Formula  Space group  Method  Mass density [g cm⁻³]  Decomposition energy (negative if stable) [meV atom⁻¹]  E_coh per atom [eV/atom]  Total density of states (TDOS) at E_F [per eV per atom]
Al3C2N  R-3m  r²SCAN  2.94  139  5.67  0.12